Calculated properties

We ran r²SCAN on KBa2BiO5 (space group Immm) and found that its average electron effective mass is 0.76 mₑ.
We ran SOGGA11 on TiWCSi (space group R3m) (fixed ZrWCSi cell) and found that its average DOS within approximately ±0.2 eV of the Fermi level is 0.582 states/eV per atom and its ⟨vF⟩ is 3.126 10⁵ m/s.
We ran r²SCAN on Ba2InGaO5 (space group Cm) ((001) plane strained biaxially by -0.5%) and found that its a-axis lattice constant is 11.31 Å, its lattice constant b is 4.208 Å, its c-axis length is 6.325 Å, its density is 6.177 g/cm3, its average nearest-neighbour interatomic distance is 2.099 Å and its distance from gallium to the closest atom in its first coordination shell is 1.832 Å.
We ran r²SCAN on YLuSi2 (space group Amm2) and found that its average DOS within approximately ±0.2 eV of the Fermi level is 0.451 states/eV per atom, its ⟨vF⟩ is 5.063 10⁵ m/s, its G_VRH is 70.40 GPa, its Hill-averaged Young's modulus is 170.1 GPa, its isotropic Poisson ratio (VRH) is 0.208 and its isotropic aggregate VP is 5.466 km s⁻¹.